Calculated properties

SnGeSe2 (space group R-3m), +3.6% uniaxial strain along [11-20] by optB86b-vdW => strain energy E_s 6.675 meV per atom, uniaxial tensile stress (negative in compression) 2.385 GPa